DFT results

With r²SCAN on HSE06 geometries, we obtain for the F interstitial complexed with a vanadium-on-Si substitution in 4H-silicon carbide (4H polytype, charge +1, spin 1/2, on the quasi-cubic site of Si, about C1 symmetry, nucleus: C with 4 Si at 1.96 to 1.98 Å and 1 V at 2.14 Å, 2.14 Å from the atom with the most spin) an atomic spin population (Voronoi partitioning) of 0.039 electrons.
Calculations on S on O's site next to a vacancy of O in monoclinic HfO2 (P21/c) (charge +1, spin 1/2, on the O site with 3 Hf at a mean 2.08 Å and the O site with 3 Hf at a mean 2.08 Å, about C1 symmetry, nucleus: Hf with 6 O at 2.03 to 2.24 Å and 1 S at 3.24 Å, 3.43 Å from the atom with the most spin) with hybrid DFT (HSE06) yield an atomic spin population (Voronoi partitioning) of 0.213 electrons, a N$_{s}$↑ − N$_{s}$↓ in the atom's PAW sphere of 0.004 electrons, a net p-electron spin within the atom's projector augmented-wave sphere of 0.006 electrons and a d contribution to the site's PAW-sphere spin magnetisation of 0.093 electrons.